DFT results

| Crystal | Theory | Remark | ΔG_ads (harmonic approximation, 200 °C, 10 Pa) [eV] | ΔG_ads (harmonic approximation, 300 °C, 10 Pa) [eV] | ΔG_ads (harmonic approximation, 400 °C, 10 Pa) [eV] |
|---|---|---|---|---|---|
| HCHO adsorbate on the silicon-terminated (111) face of TiSi2 in the C54 structure | optB88-vdW//rev-vdW-DF2 | the same calculation in rev-vdW-DF2 missed its lab check on binding energies | -0.20 | 0.07 | 0.33 |
| HCOOH adsorbate on Mo(321) | r2SCAN+rVV10//rev-vdW-DF2 | the same calculation in rev-vdW-DF2 missed its lab check on binding energies | -0.77 | -0.51 | -0.25 |
| C2H2 adsorbed on Mo/Si-terminated tetragonal MoSi2(110) | RPBE//rev-vdW-DF2 | the same calculation in rev-vdW-DF2 missed its lab check on binding energies | -1.10 | -0.83 | -0.57 |
| CFCOH adsorbate on Rh(211) | r2SCAN+rVV10//rev-vdW-DF2 | the same calculation in rev-vdW-DF2 missed its lab check on binding energies; the slab's lower magnetic state isn't used | -3.79 | -3.49 | -3.20 |